DFT results

[PBEsol] GaBSb₂ (R3m): cell parameter a = 3.994 angstrom, c lattice constant = 19.97 angstrom
[SevenNet-0 (machine-learned potential)] Hf3C2N (Immm): lowest q = 0 optical phonon frequency ν_opt (minus sign if imaginary) = 101.9 1/cm
[LDA] TiSiO₄ (1 0 0) (Pmn2₁), film thickness 8.4 Å: calculated smallest valence-to-conduction band gap at the same k-point = 2.167 eV
[optB88-vdW] TiZrHfN₃ (P3m1): DOS within ~0.4 eV of EF = 0.359 states/eV per atom
[PBE+D4] ordered Cd₀.₅Zn₀.₅S (P6₃mc), neutral cadmium-on-zinc antisite (CdZn), 32-atom supercell, referenced to the pure elements (remark: doubtful: it includes the strain energy of another functional's geometry): defect formation enthalpy ΔHf = 0.2 eV
[PBEsol] Ta₃N₅ (0 1 0) (Cmcm), film thickness 10.2 Å: EA = 4.9 eV
[PBEsol] FeCrB₄ (P6̄m2): cell parameter a = 2.773 angstrom, c lattice constant = 6.925 angstrom
[PBEsol] ScMgB₄ (Pmmm), neutral missing boron atom (VB) (site 1 of 2), 24-atom supercell: average outward displacement of the defect's nearest neighbors = 0.189 angstrom, maximum atomic displacement in the host lattice = 0.190 angstrom